DFT results

When zincblende AlP (+1.5% biaxial strain in the (001) plane) is calculated with WC, the computed minimum direct energy gap is 2.749 eV. In experiments on unstrained AlP (cubic, F-43m), the smallest direct gap is 3.6 eV (4.2 K, at Γ point).